Calculations on Mo4Zn2LiRb3O16 (I-42d, tetragonal) with r²SCAN yield a computed band gap of 4.53 eV.
With r²SCAN+rVV10, we obtain for RuSnAu7Sb7F48 (P1, triclinic) a bulk modulus of 29 GPa.